crystal & space group & method & CBM effective mass [m_e] \\
\hline
Cu8SeO3 & F-43m & r²SCAN & 0.67 \\
B4N3P & Cm & r²SCAN & 0.36 \\
AgInCl3Br & P1 & mTASK & 0.93 \\
InAsO4 & I41/a & LDA & 0.21 \\
InSnF5 & Immm & r²SCAN & 0.56 \\
K2GeF2Cl4 & I4/mmm & GGA-PBEsol & 0.64 \\
AuSbO4 & I-4 & HSE & 0.50 \\
Mg2LiInSe4 & Cm & r²SCAN & 0.22 \\
InGa3Al2P6 & P3m1 & r2SCAN+D4 & 0.35 \\
Cs3RbPd2H8 & P-4 & GGA-PBEsol & 1.18 \\
Fr2K2OI2 & I4/mmm & r²SCAN & 0.32 \\
CsIrSe2 & P6_3/mmc & r²SCAN & 0.35 \\
Sc2InAl2N5 & C2/m & LDA & 0.54 \\
Cu3TaS3Se & R3m & r²SCAN & 1.18 \\
MgGa2Se2Te2 & P1 & r²SCAN & 0.21 \\
Li2AlO2F & P-3m1 & r²SCAN & 0.58 \\